Crystal & Symmetry & Theory & Transverse speed of sound in a polycrystal [km/s] & Elastic Debye temperature [K] \\
\hline
Cs$_2$Rh$_2$SeS$_3$ & Cm, No. 8 & PBEsol & 2.453 & 288.9 \\